Within GGA-PBEsol, Al5As2Sb3 (space group Imm2) is found to have a K_0 of 60 GPa.
PbZn3Se2Te2 (space group Pm, #6) was studied in GGA-PBEsol, where its K_0 equals 40 GPa.
Ir10NiPt (space group I4/mmm) was studied in GGA-PBEsol, where its K_0 equals 361 GPa.
Within MACE-MPA-0 (machine-learned potential), Hf4PtAg (space group P4/mmm, #123) is found to have a K_0 of 140 GPa.
Within PET-OMat-S (machine-learned potential), CaLaAg4 (space group Imm2, #44) is found to have a K_0 of 52 GPa.
Within GGA-PBEsol, VFe3Se4 (space group P-43m, #215) is found to have a K_0 of 31 GPa.
CdZn4Se3Te2 (space group Imm2, #44) was studied in GGA-PBEsol, where its K_0 equals 56 GPa.
Within GGA-PBEsol, RbLuIn2I6 (space group R3) is found to have a K_0 of 12 GPa.
AlGaO2Cl2 (space group Pmm2, #25) was studied in rVV10, where its K_0 equals 49 GPa.
SrCaNBr (space group P63mc) was studied in GGA-PBEsol, where its K_0 equals 55 GPa.
Ag2MnPbSe4 (space group I-42m, #121) was studied in PET-OMat-S (machine-learned potential), where its K_0 equals 44 GPa.
Within PET-MAD-S 1.6 (machine-learned potential), Sc2Zr2SiGe3As4 (space group Fmm2, #42) is found to have a K_0 of 87 GPa.
NaRhS2 (space group P-3m1, #164) was studied in PET-MAD-S 1.6 (machine-learned potential), where its K_0 equals 72 GPa.
CsMgInBr2Cl4 (space group C2, #5) was studied in PET-OMat-S (machine-learned potential), where its K_0 equals 14 GPa.
Within MACE-MPA-0 (machine-learned potential), NiPSe (space group Pmn21) is found to have a K_0 of 105 GPa.
Within GGA-PBEsol, Rh2AgGa3 (space group P4/mmm, #123) is found to have a K_0 of 148 GPa.
LaY2In (space group P4/mmm, #123) was studied in GGA-PBEsol, where its K_0 equals 42 GPa.
CsK3Te2 (space group P-4m2) was studied in GGA-PBEsol, where its K_0 equals 13 GPa.
Li2SrPbP2 (space group P-3m1, #164) was studied in GGA-PBEsol, where its K_0 equals 50 GPa.
Al5P2As3 (space group I-4m2) was studied in r²SCAN, where its K_0 equals 82 GPa.
PtCuAl6 (space group P4/mmm) was studied in GGA-PBEsol, where its K_0 equals 118 GPa.
Within PET-OMat-S (machine-learned potential), In6NP5 (space group Pmm2) is found to have a K_0 of 63 GPa.
Ti6PdIn (space group Pm-3) was studied in PET-OMAD-S (machine-learned potential), where its K_0 equals 121 GPa.
HgZn4STe4 (space group I-4, #82) was studied in PBE0-1/3, where its K_0 equals 53 GPa.